When the band of the antisymmetric Mo-Cl stretch of Cl bonded to Mo (the higher in wavenumber of 2 such; one mode per cell) at the reacting site after the step O-MoCl4* + SiH4 → O-MoHCl3* + SiH3Cl (earlier: MoCl5 binds at O-H and loses Cl as HCl) on α-cristobalite SiO2(101) with 4.9 single silanols per nm² (1.6 nm² cell) is calculated with r2SCAN+rVV10 (remark: not checked against measurements; noisy force constants; the product may have lower forms; less sure, as it couples to atoms that were held), the integrated IR absorption intensity per cell, polarised along the surface normal is 0.6 km/mol.